r2SCAN run on K on Zr's site in amorphous ZrB2, mean over sites (remark: not checked against measurements; a learned potential made the glass; sites were chosen for an easy hop of the host's atom) finished: binding energy to a neighbouring Zr vacancy (positive if they attract) = 0.51 eV